Formula; Space group; Method; Result
Al₈CuSc₂; P4/mmm, No. 123; r2SCAN; "⟨q_Bader⟩(Sc) 1.27 e; ⟨q_Bader⟩(Cu) -2.91 e; ⟨q_Bader⟩(Al) 0.05 e"
AgK₃Pu₂S₆; C2/m, No. 12; r²SCAN+rVV10; "⟨q_Bader⟩(K) 0.80 e; ⟨q_Bader⟩(Ag) 0.50 e; ⟨q_Bader⟩(Pu) 1.97 e; ⟨q_Bader⟩(S) -1.14 e"
Ni₄Sc₃Zr; R-3m, No. 166; r2SCAN; "⟨q_Bader⟩(Sc) 1.49 e; ⟨q_Bader⟩(Zr) 1.40 e; ⟨q_Bader⟩(Ni) -1.47 e"
B₃VZr; Cmcm, No. 63; r2SCAN; "⟨q_Bader⟩(Zr) 1.67 e; ⟨q_Bader⟩(V) 1.10 e; ⟨q_Bader⟩(B) -0.92 e"
BSc₄Se₃; Cmmm, No. 65; r2SCAN; "⟨q_Bader⟩(Sc) 1.64 e; ⟨q_Bader⟩(B) -2.29 e; ⟨q_Bader⟩(Se) -1.43 e"
CoInLa₃; P6₃/mmc, No. 194; r2SCAN; "⟨q_Bader⟩(La) 0.97 e; ⟨q_Bader⟩(Co) -1.18 e; ⟨q_Bader⟩(In) -1.71 e"
CsIrO4; I41/a; r2SCAN; "⟨q_Bader⟩(Cs) 0.93 e; ⟨q_Bader⟩(Ir) 2.27 e; ⟨q_Bader⟩(O) -0.80 e"
Hf₄O₁₂Pd₃Sr; Im-3, No. 204; r2SCAN; "⟨q_Bader⟩(Sr) 1.59 e; ⟨q_Bader⟩(Pd) 0.90 e; ⟨q_Bader⟩(Hf) 2.73 e; ⟨q_Bader⟩(O) -1.27 e"